First-principles data

compound  functional  remark  hole barrier from the lower sheet into the upper [eV]
2D heterostructure ZrS$_{2}$/SiH  r2SCAN+rVV10 with HSE06 band edges  unreliable, as it has next to no gap; this method failed a lab check: barrier for holes  1.47
2D heterostructure MoO$_{3}$/HfSeS  r2SCAN+rVV10 with HSE06 band edges  unreliable, as it has next to no gap; this method failed a lab check: barrier for holes  2.48
2D heterostructure SnSe$_{2}$/SiH  r2SCAN+rVV10 with HSE06 band edges  unreliable, as it has next to no gap; this method failed a lab check: barrier for holes  0.884
2D heterostructure In2Se3-tet/PtSe$_{2}$  r2SCAN+rVV10 with HSE06 band edges  this method failed a lab check: barrier for holes  -0.338
PbFI on MoO3  r2SCAN+rVV10 with HSE06 band edges  unreliable, as it has next to no gap; this method failed a lab check: barrier for holes  -2.32
HfSSe on Mo0.25W0.75Te2  r2SCAN+rVV10 with HSE06 band edges  unreliable, as it has next to no gap; this method failed a lab check: barrier for holes  1.27
MoSe2 on PtTeS  r2SCAN+rVV10 with HSE06 band edges  this method failed a lab check: barrier for holes  -0.697
2D heterostructure HfSe$_{2}$/ZrSeS  r2SCAN+rVV10 with HSE06 band edges  this method failed a lab check: barrier for holes  -0.357
2D heterostructure WS$_{2}$/PtTeS  r2SCAN+rVV10 with HSE06 band edges  this method failed a lab check: barrier for holes  -0.601
Mo0.5W0.5Te2 on WS2  r2SCAN+rVV10 with HSE06 band edges  this method failed a lab check: barrier for holes  -0.910
2D heterostructure MoSSe/Mo$_{0.5}$W$_{0.5}$Se$_{2}$  r2SCAN+rVV10 with HSE06 band edges  this method failed a lab check: barrier for holes  0.161
2D heterostructure MoO$_{3}$/PbI$_{2}$  r2SCAN+rVV10 with HSE06 band edges  unreliable, as it has next to no gap; this method failed a lab check: barrier for holes  2.36
2D heterostructure CdI$_{2}$/PtO$_{2}$  r2SCAN+rVV10 with HSE06 band edges  this method failed a lab check: barrier for holes  -1.48
2D heterostructure WTe$_{2}$/PtTe$_{2}$  r2SCAN+rVV10 with HSE06 band edges  this method failed a lab check: barrier for holes  0.266
ZnPS3 on MoO3  r2SCAN+rVV10 with HSE06 band edges  unreliable, as it has next to no gap; this method failed a lab check: barrier for holes  -2.49
2D heterostructure SnSe$_{2}$/HgI$_{2}$  r2SCAN+rVV10 with HSE06 band edges  this method failed a lab check: barrier for holes  0.0313